When vapor-phase H2O addition to MoOF4 producing Mo(OH)2F4 is calculated with ωB97M-V//ωB97X-D3(BJ) (remark: not checked against measurements), the 298 K activation enthalpy for the singlet channel measured from the separated-reactant asymptote is 108.1 kJ mol⁻¹.